formula  symmetry  system  theory  remark  highest-frequency Γ mode without LO–TO splitting [cm⁻¹]
PbVO4  I41/amd, #141  -  PET-OMat-S (machine-learned potential)  without LO-TO splitting  791
zirconium silicon telluride (ZrSiTe)  -  nanosheet  DFT-PBEsol  doubtful: differences from other cells or methods may come from unequal k-meshes, smearings or other settings; without LO-TO splitting  335
PbHgSeTe  R3m, #160  -  PBE+D3(BJ)  without LO-TO splitting  142
scandium sesquiselenide (Sc2Se3)  R-3m, #166  -  PBE+D3(BJ)  without LO-TO splitting  293